Computed values

[r²SCAN] PbPtTiO₆ (P3̄1c): electron effective mass m* = 0.62 m_e
[r2SCAN+rVV10] MoOF₄ (molybdenum oxytetrafluoride) (P2₁/c): Mo 4d orbital occupancy per atom = 3.1, centroid of the occupied Mo 4d PDOS (E_VBM = 0) = -3.44 eV, O 2p orbital occupancy per atom = 4.3, centroid of the occupied O 2p PDOS (E_VBM = 0) = -1.05 eV, F 2p orbital occupancy per atom = 5.4, centroid of the occupied F 2p PDOS (E_VBM = 0) = -1.89 eV
[r2SCAN with spin–orbit coupling] KSeF₅ (Pnma): valence-band spin splitting = 0.00 meV, coefficient α of the SOC-induced valence-band spin splitting = 0.00 eV Å, spin splitting of the conduction band = 0.00 meV, conduction-band spin-splitting coefficient α = 0.00 eV Å
[HSE06] RbKOsCl6 (P312): calculated E_gap = 1.67 eV